Calculated properties

Calculations on the (001) surface of ZrTiO4 [P2/c] (7.7 Å film) with PET-OMat-S (machine-learned potential) yield a surface formation energy of 0.96 J/m².
Calculations on the (0 1 0) surface plane of MgSiP2 [Pna21] (film thickness 8.1 Å) with PBEsol yield a surface formation energy of 0.75 J/m².
With PBE, we obtain for the (0001) surface plane of corundum-type In2O3 (film thickness 12.1 Å) a surface formation energy of 1.06 J/m².
Calculations on the (1 0 0) surface plane of Fe3PtNi2 [Cmmm] (film thickness 3.7 Å) with PBE yield a surface formation energy of 2.18 J/m².
Calculations on the (0 1 0) surface plane of GaAl2As3 [Imm2] (film thickness 12.1 Å) with r2SCAN yield a surface formation energy of 0.88 J/m².
Calculations on the (11-20) surface plane of InGaPAs [P3m1] (film thickness 8.1 Å) with PBEsol yield a surface formation energy of 0.58 J/m².
With PBE, we obtain for the (1 1 0) surface plane of zincblende AlN (film thickness 20.1 Å) (remark: doubtful: it includes the strain energy of another functional's geometry) a surface formation energy of 2.38 J/m².
With LDA, we obtain for the (1 0 0) surface plane of RhNiAs [P4/nmm] (film thickness 8.9 Å) (remark: doubtful: it includes the strain energy of another functional's geometry) a surface formation energy of 2.10 J/m².
Calculations on the (0 0 1) surface plane of Ga2PAs [C2/m] (film thickness 20.0 Å) with PBEsol yield a surface formation energy of 0.96 J/m².
With LDA, we obtain for the (11-20) surface plane of Ca2SeTe [R-3m] (film thickness 4.4 Å) a surface formation energy of 0.76 J/m².
Calculations on the (100) surface of MnP-type PdSi [Pnma] (11.1 Å film) with PW91 (remark: doubtful: it includes the strain energy of another functional's geometry) yield a surface formation energy of 1.47 J/m².
Calculations on the (001) surface of HfZrO4 [P21/c] (5.4 Å film) with PBE (remark: doubtful: it includes the strain energy of another functional's geometry) yield a surface formation energy of 1.21 J/m².
With PBE, we obtain for the (11-20) surface of GaAlPSb [R3m] (4.1 Å film) a surface formation energy of 0.38 J/m².
With MACE-MPA-0 (machine-learned potential), we obtain for the (010) surface of monoclinic HfO2 [P21/c] (5.2 Å film) (remark: doubtful: the cell's symmetry or starting geometry may have kept it from a lower structure) a surface formation energy of 2.36 J/m².
Calculations on the (100) surface of Fe2AlB2 [Cmmm] (4.3 Å film) with PET-OMat-S (machine-learned potential) yield a surface formation energy of 2.86 J/m².
Calculations on the (0 1 0) surface plane of In2AlPAs2 [Cm] (film thickness 4.1 Å) with LDA yield a surface formation energy of 0.64 J/m².
With r2SCAN, we obtain for the (1 1 0) surface plane of B3 ZnO (film thickness 6.4 Å) a surface formation energy of 1.15 J/m².
Calculations on the (0 0 1) surface plane of Sc2InN3 [Immm] (film thickness 19.2 Å) with WC (remark: doubtful: it includes the strain energy of another functional's geometry) yield a surface formation energy of 2.87 J/m².
Calculations on the (10-10) surface plane of CoTe [P63/mmc] (film thickness 13.3 Å) with PBEsol yield a surface formation energy of 0.70 J/m².
Calculations on the (11-20) surface of HfTiN2 [P-6m2] (6.0 Å film) with LDA yield a surface formation energy of 3.11 J/m².
Calculations on the (1 0 0) surface plane of Li3PS2Se2 [P-421m] (film thickness 12.3 Å) with PBE yield a surface formation energy of 0.21 J/m².
With r2SCAN+D3(BJ), we obtain for the (11-20) surface plane of In3P2As [P3m1] (film thickness 6.4 Å) (remark: doubtful: it includes the strain energy of another functional's geometry) a surface formation energy of 0.83 J/m².
With RPBE, we obtain for the (1 0 0) surface plane of Al3PAs2 [I-4m2] (film thickness 4.0 Å) (remark: doubtful: it includes the strain energy of another functional's geometry) a surface formation energy of 0.56 J/m².
Calculations on the (0 1 0) surface plane of YTlBr4 [Cmmm] (film thickness 5.2 Å) with PBEsol yield a surface formation energy of 0.04 J/m².